Computed values

We ran RPBE on the (100) surface of pyrite-type rhodium ditelluride (slab: large) and found that its RPBE-calculated hydrogen adsorption energy ΔE_H* is -0.05 eV, its CH₃ adsorption energy (RPBE) is 1.08 eV and its RPBE adsorption energy of H relative to that of CH₃ is -1.13 eV.